DFT results

gamma-TiH in No. 131, +1.5% biaxial strain in the (001) plane by r²SCAN -> density of states N(E) averaged over approximately E<sub>F</sub> ± 0.2 eV 0.493 states/eV per atom, mean carrier speed at the Fermi energy 2.787 10⁵ m/s
ThSbTe in No. 129 by r²SCAN -> density of states N(E) averaged over approximately E<sub>F</sub> ± 0.2 eV 0.439 states/eV per atom
CuGaS<sub>2</sub> in No. 156 by DFT-LDA (remark: doubtful: the average over energy may be far from the value at the Fermi level itself, and can even change the other way) -> density of states N(E) averaged over approximately E<sub>F</sub> ± 0.2 eV 0.153 states/eV per atom
PbGe3 in P-6m2 by RPBE -> density of states N(E) averaged over approximately E<sub>F</sub> ± 0.2 eV 0.180 states/eV per atom
MgHfSi in P63/mmc by GGA-PBEsol -> density of states N(E) averaged over approximately E<sub>F</sub> ± 0.2 eV 0.663 states/eV per atom
MoNbCN in No. 160, at 12 GPa by GGA-PBE -> density of states N(E) averaged over approximately E<sub>F</sub> ± 0.2 eV 0.384 states/eV per atom, mean carrier speed at the Fermi energy 5.373 10⁵ m/s
PtNi<sub>3</sub>Pb<sub>4</sub> in No. 160 by DFT-LDA -> density of states N(E) averaged over approximately E<sub>F</sub> ± 0.2 eV 0.534 states/eV per atom
TiNbSi2 in Immm, +1% biaxial strain in the (001) plane by optB86b-vdW -> density of states N(E) averaged over approximately E<sub>F</sub> ± 0.2 eV 0.472 states/eV per atom, mean carrier speed at the Fermi energy 5.432 10⁵ m/s
VAlO<sub>3</sub> in No. 161, spins ferromagnetic by GGA-PBE -> density of states N(E) averaged over approximately E<sub>F</sub> ± 0.2 eV 0.675 states/eV per atom, spin polarisation near the Fermi level 100 %, maximum local spin moment 1.531 μ_B
famatinite-type Cu<sub>3</sub>AsSe<sub>4</sub>, +3% uniaxial strain along [100], other dimensions held by GGA-PBE -> density of states N(E) averaged over approximately E<sub>F</sub> ± 0.2 eV 0.432 states/eV per atom, elastic strain energy 4.849 meV atom⁻¹, σ<sub>uniaxial</sub> (tensile > 0) 2.328 GPa
AgIrCo<sub>2</sub> in No. 123 by MS2 -> density of states N(E) averaged over approximately E<sub>F</sub> ± 0.2 eV 0.683 states/eV per atom, mean carrier speed at the Fermi energy 4.320 10⁵ m/s, spin polarisation near the Fermi level -41.98 %, maximum local spin moment 2.149 μ_B
LaPd<sub>2</sub> in No. 191 by GGA-PBEsol -> density of states N(E) averaged over approximately E<sub>F</sub> ± 0.2 eV 0.613 states/eV per atom, mean carrier speed at the Fermi energy 4.157 10⁵ m/s
MoReS<sub>4</sub> in No. 187, on the lattice of MoReSe4 by rev-vdW-DF2 -> density of states N(E) averaged over approximately E<sub>F</sub> ± 0.2 eV 0.474 states/eV per atom
WIn2B2 in Imm2 by rSCAN -> density of states N(E) averaged over approximately E<sub>F</sub> ± 0.2 eV 0.310 states/eV per atom
L12 ScIr<sub>3</sub> by revPBE -> density of states N(E) averaged over approximately E<sub>F</sub> ± 0.2 eV 1.053 states/eV per atom, mean carrier speed at the Fermi energy 3.982 10⁵ m/s
bcc La by GGA-PBE -> density of states N(E) averaged over approximately E<sub>F</sub> ± 0.2 eV 2.946 states/eV per atom, mean carrier speed at the Fermi energy 2.827 10⁵ m/s
CsGaCuAs<sub>2</sub> in No. 115 by GGA-PBE (remark: doubtful) -> density of states N(E) averaged over approximately E<sub>F</sub> ± 0.2 eV 0.213 states/eV per atom
Si<sub>4</sub>Ge<sub>3</sub>C in No. 215 by LDA+SOC (remark: doubtful) -> density of states N(E) averaged over approximately E<sub>F</sub> ± 0.2 eV 0.059 states/eV per atom
InGaSbAs in No. 156 by GGA-PBEsol -> density of states N(E) averaged over approximately E<sub>F</sub> ± 0.2 eV 0.118 states/eV per atom
ordered Hf<sub>0.75</sub>Zr<sub>0.25</sub>N in No. 221 by DFT-LDA -> density of states N(E) averaged over approximately E<sub>F</sub> ± 0.2 eV 0.310 states/eV per atom
PbAu<sub>2</sub>ZrSe<sub>4</sub> in No. 44 by DFT-LDA -> density of states N(E) averaged over approximately E<sub>F</sub> ± 0.2 eV 0.259 states/eV per atom
Ag<sub>2</sub>AuSn in No. 216 by GGA-PBEsol -> density of states N(E) averaged over approximately E<sub>F</sub> ± 0.2 eV 0.236 states/eV per atom, mean carrier speed at the Fermi energy 10.26 10⁵ m/s
VSnPtSe<sub>6</sub> in No. 156, +1% biaxial strain in the (0001) plane by rev-vdW-DF2 -> density of states N(E) averaged over approximately E<sub>F</sub> ± 0.2 eV 0.396 states/eV per atom, spin polarisation near the Fermi level 72.33 %, maximum local spin moment 1.477 μ_B, elastic strain energy 1.726 meV atom⁻¹, half-trace of the in-plane stress tensor (compression negative) 1.181 GPa
Ga<sub>2</sub>BiI in No. 187 by revPBE -> density of states N(E) averaged over approximately E<sub>F</sub> ± 0.2 eV 0.249 states/eV per atom